Calculated properties

| Crystal | System | Theory | Remark | Result |
|---|---|---|---|---|
| P-4m2 Si$_{3}$Ge with 3.8×10²⁰ As atoms/cm³ occupying 1.04% of the Si positions | ordered alloy host, neutral dopants in a periodic supercell, site with 2 Si and 2 Ge neighbors, lattice fixed at undoped r2SCAN values, C$_{2v}$ site, without spin-orbit coupling | LAK on r2SCAN geometries | not checked against measurements; another form is close in energy, and other methods may prefer it | Fermi energy measured from the bottom of the conduction band for rigid filling of the undoped host bands with as many electrons 0.268 eV; DOS(E$_{F}$) of the pristine host under equivalent rigid-band electron doping 3.2e+21 per eV per cm³ |
| InGaZnO$_{4}$:Lu (R3m, 11.1% substitution on the Zn site, [Lu] = 1.4×10²¹ cm⁻³) | non-SOC calculation, crystal with distinct Ga and Zn layers, ordered array of charge-neutral dopants, undoped lattice constants from r2SCAN | HSE06 on r2SCAN geometries | not checked against measurements | Fermi energy E$_{F}$ above the conduction-band minimum (CBM) 1.354 eV |
| Te-substituted BAs (F-43m, 1.56% Te occupancy on the As site, 5.7×10²⁰ cm⁻³) | periodically doped with neutral impurities, r2SCAN cell parameters from before doping, excluding SOC | LAK on r2SCAN geometries | not checked against measurements | Fermi energy E$_{F}$ above the conduction-band minimum (CBM) 0.183 eV |
| cubic SrTiO3 (Pm-3m) with Ta on 6.25% of the Ti sites (1.0×10²¹ cm⁻³) | periodic array of neutral dopants, at the undoped r2SCAN lattice, no spin-orbit coupling | TASK on r2SCAN geometries | not checked against measurements; forms that distort the whole host were lower | Fermi energy measured from the bottom of the conduction band for rigid filling of the undoped host bands with as many electrons 0.137 eV; DOS(E$_{F}$) of the pristine host under equivalent rigid-band electron doping 1.5e+22 per eV per cm³ |
| Zn2SnO4 (P4122) with Ti on 3.12% of the Zn sites (7.7×10²⁰ cm⁻³) | periodic array of neutral dopants, site beside 6 O, at the undoped r2SCAN lattice, no spin-orbit coupling | DFT (r2SCAN) | not checked against measurements | Fermi energy E$_{F}$ above the conduction-band minimum (CBM) 0.960 eV |
| SrTiO$_{3}$ in the cubic Pm-3m structure with 6.25% of the Ti atoms replaced by Nb (1.0×10²¹ cm⁻³) | periodically doped with neutral impurities, r2SCAN cell parameters from before doping, excluding SOC | DFT (r2SCAN) | not checked against measurements; forms that distort the whole host were lower | penetration of the Fermi level into the conduction band of the impurity-free host with as many electrons in a uniform positive background 0.153 eV |
| anatase TiO2 (I41/amd) with Sb on 6.25% of the Ti sites (1.8×10²¹ cm⁻³) | periodic array of neutral dopants, at the undoped r2SCAN lattice, no spin-orbit coupling | HSE06 on r2SCAN geometries | not checked against measurements | Fermi energy measured from the bottom of the conduction band for rigid filling of the undoped host bands with as many electrons 0.495 eV; DOS(E$_{F}$) of the pristine host under equivalent rigid-band electron doping 7.6e+21 per eV per cm³ |
| selenium-doped 3C-SiC (F-43m) with [Se_C] = 7.6×10²⁰ cm⁻³ (1.56% of that sublattice) | periodically doped with neutral impurities, r2SCAN cell parameters from before doping, excluding SOC | TASK on r2SCAN geometries | not checked against measurements | Fermi energy measured from the bottom of the conduction band for rigid filling of the undoped host bands with as many electrons 0.688 eV; DOS(E$_{F}$) of the pristine host under equivalent rigid-band electron doping 3.7e+21 per eV per cm³ |
| cubic SrTiO$_{3}$ (Pm-3m) with a 3.7% Ta fraction on the Ti sublattice (6.2×10²⁰ cm⁻³) | periodically doped with neutral impurities, r2SCAN cell parameters from before doping, excluding SOC | DFT (r2SCAN) | not checked against measurements; forms that distort the whole host were lower | penetration of the Fermi level into the conduction band of the impurity-free host with as many electrons in a uniform positive background 0.112 eV |
| hexagonal ZnO (P63mc) with As substituting for 2.78% of the Zn atoms (1.2×10²¹ cm⁻³) | dopants neutral and periodically arranged, cell fixed at undoped r2SCAN, Wyckoff site symmetry m, no SOC | HSE06 on r2SCAN geometries | not checked against measurements; another form is close in energy, and other methods may prefer it | Fermi energy E$_{F}$ above the conduction-band minimum (CBM) 1.018 eV |
| InGaZnO4 (R3m) with B on 6.25% of the Zn sites (7.7×10²⁰ cm⁻³) | crystal with Ga and Zn in separate layers, periodic array of neutral dopants, at the undoped r2SCAN lattice, site symmetry m, no spin-orbit coupling | LAK on r2SCAN geometries | not checked against measurements; another form is close in energy, and other methods may prefer it | penetration of the Fermi level into the conduction band of the impurity-free host with as many electrons in a uniform positive background 0.973 eV |
| InGaZnO$_{4}$ (R3m) with [F_O] = 4.9×10²⁰ cm⁻³ (1% of all O sites) | Ga, Zn in separate layers, ordered array of neutral dopants, site adjacent to 1 Ga and 3 Zn atoms, undoped-host r2SCAN cell, site point group 3m, SOC off | TASK on r2SCAN geometries | not checked against measurements; another form is close in energy, and other methods may prefer it | Fermi energy measured from the bottom of the conduction band for rigid filling of the undoped host bands with as many electrons 0.714 eV; DOS(E$_{F}$) of the pristine host under equivalent rigid-band electron doping 1.2e+21 per eV per cm³ |
| cubic SrTiO3 (Pm-3m) with Sb on 12.5% of the Ti sites (2.1×10²¹ cm⁻³) | periodic array of neutral dopants, at the undoped r2SCAN lattice, no spin-orbit coupling | DFT (r2SCAN) | not checked against measurements; forms that distort the whole host were lower | penetration of the Fermi level into the conduction band of the impurity-free host with as many electrons in a uniform positive background 0.227 eV |
| Zn$_{2}$SnO$_{4}$ (P$_{4122}$) with substitutional W_Zn on 3.12% of Zn sites, 7.7×10²⁰ /cm³ | charge-neutral periodic doping, site bonded to 6 oxygen atoms, cell fixed to the undoped r2SCAN lattice, dopant site symmetry 2, no spin-orbit interaction | TASK on r2SCAN geometries | not checked against measurements | Fermi energy measured from the bottom of the conduction band for rigid filling of the undoped host bands with as many electrons 0.888 eV; DOS(E$_{F}$) of the pristine host under equivalent rigid-band electron doping 1.6e+21 per eV per cm³ |
| BN in the cubic F-43m structure with 1.56% of the B atoms replaced by Ge (1.3×10²¹ cm⁻³) | periodically doped with neutral impurities, r2SCAN cell parameters from before doping, excluding SOC | HSE06 on r2SCAN geometries | not checked against measurements | Fermi energy measured from the bottom of the conduction band for rigid filling of the undoped host bands with as many electrons 0.494 eV; DOS(E$_{F}$) of the pristine host under equivalent rigid-band electron doping 4.2e+21 per eV per cm³ |
| Re-doped 2H-MoS$_{2}$ (P63/mmc) with 3.12% of Mo sites substituted (5.8×10²⁰ cm⁻³) | periodically doped bulk layered solid, neutral dopants, cell held at the pristine r2SCAN+rVV10 size and shape, no spin-orbit interaction | LAK on r2SCAN+rVV10 geometries | not checked against measurements | Fermi energy measured from the bottom of the conduction band for rigid filling of the undoped host bands with as many electrons 0.077 eV; DOS(E$_{F}$) of the pristine host under equivalent rigid-band electron doping 1.3e+22 per eV per cm³ |